rhombohedral MgZnGe2O6 in R3, neutral magnesium antisite on the germanium site (Mg_Ge) (site 2 of 2), 40-atom cell, from the pure elements | PBE | formation energy: 2.00 eV
rhombohedral AlBP2 in R3m, neutral vacancy on the boron sublattice (V_B), 28-atom cell, from the pure elements | PBEsol | formation energy: 0.77 eV
CdZnO2 in R3m, neutral O vacancy (next to 1 Cd and 3 Zn), 28-atom cell, from the pure elements | PBEsol | formation energy: 3.24 eV
orthorhombic strontium tin oxide SrSnO3 in Imma, neutral vacancy on the tin sublattice (V_Sn), 30-atom cell, from the pure elements | PBEsol+D3(BJ) (remark: doubtful: it includes the strain energy of another functional's geometry) | formation energy: 11.37 eV